Computed values

r²SCAN+rVV10 predicts that a Cl atom (bonded to Si of the surface; 1.6 Å above the adsorbate-free surface's top heavy atom) of reacted InCl3 (split into In (on Si) and 3 × Cl (on Si)) on adsorbate-free Si(100) with buckled Si-Si dimers in a p(2×2) arrangement (adsorbate coverage of 0.85 per nm²) (remark: other products may be lower) has a bond length Cl-Si (to the surface) of 2.09 Å.